First-principles data

With r2SCAN+D3(BJ), we obtain for a 2D form of monoclinic VHf$_{2}$S$_{4}$Se$_{2}$ (space group C2/m, monoclinic) (2 layers) a workfunction of 6.07 eV. Calculations on a hexagonal Fe$_{3}$V$_{2}$Si(10-10) slab (space group P6$_{3}$/mmc, hexagonal) (8.0 Å film) with r2SCAN+rVV10 (remark: doubtful) yield a workfunction of 4.60 eV. With optB88-vdW, we obtain for a tetragonal InPtY$_{2}$(110) slab (space group P4/mmm, tetragonal) (5.0 Å film) a workfunction of 2.79 eV. With GGA-PBEsol, we obtain for a rhombohedral RhFrF$_{6}$(11-20) slab (space group R-3, rhombohedral) (12.0 Å film) a workfunction of 7.33 eV. Calculations on an orthorhombic InZr$_{5}$(010) slab (space group Cmmm, orthorhombic) (6.8 Å film) with HSE06 hybrid DFT yield a workfunction of 3.68 eV. With HLE17, we obtain for a hexagonal PdPt(11-20) slab (space group P-6m2, hexagonal) (6.8 Å film) a workfunction of 5.72 eV. Calculations on a tetragonal Ag$_{2}$Pt$_{5}$Mg(100) slab (space group I4/mmm, tetragonal) (9.8 Å film) with vdW-DF3-opt1 yield a workfunction of 5.19 eV. Calculations on a C1b MnNiSb(110) slab (6.2 Å film) with DFT-LDA yield a workfunction of 4.49 eV.